Q: What does ωB97M-V/SMD//B3LYP-D4 give for the aqueous oxidation of the Si-Si bond of SiH2-SiH2 in the ring SiH2(SiH2)3 (a cluster model of amorphous silicon) by HO2⁻ (3 further explicit waters, etchant at 1 mol/L, multistep oxidation) (remark: this method missed its lab check)?
A: The reactant-complex free energy at 25 °C, referenced to the free reactants is 17.1 kJ mol⁻¹, the G(TS1) − G(separated reactants) for Si–O formation at 25 °C is 23.0 kJ mol⁻¹, the ΔG(IM1) vs. separated reactants (bond intact, 25 °C) is 2.3 kJ mol⁻¹, the Gibbs free energy of TS2 (Si–Si bond cleavage) relative to the separated reactants at 25 °C is 8.4 kJ mol⁻¹, the relative Gibbs free energy of intermediate 2 at 25 °C (bond broken and not replaced, separated reactants = 0) is -13.3 kJ mol⁻¹ and the Gibbs energy of the third transition state relative to the separated reactants (Si-O forms and O-O breaks, 25 °C) is 26.0 kJ/mol.

Task: estimate the ωB97M-V/SMD//B3LYP-D4 result for the aqueous cleavage of the In-P bond of In(OH)2(H2O)-PH2 (a cluster model of InP) by HCl (3 further explicit waters, etchant at 1 mol/L, its parts already together, a path on which the metal first binds the new group) (remark: this method missed its lab check; includes the metal's uptake of water; the metal may hold too few waters).
Answer: reactant-complex free energy at 25 °C, referenced to the free reactants -49.5 kJ mol⁻¹, G(TS1) − G(separated reactants) for In–Cl formation at 25 °C -38.8 kJ mol⁻¹, free-energy difference at 25 °C (first intermediate, with the bond intact and a non-water entering group attached to the metal, minus separated reactants) -74.3 kJ mol⁻¹, TS2 free energy referenced to the free reactants (H-transfer step, T = 25 °C) 19.7 kJ mol⁻¹, ΔG(IM2) relative to isolated reactants (bond unbroken, new metal-bound group other than H₂O, T = 25 °C) -41.7 kJ mol⁻¹ and Gibbs free energy change from the isolated reactants to transition state 3 (indium–phosphorus bond scission) at 25 °C -41.1 kJ mol⁻¹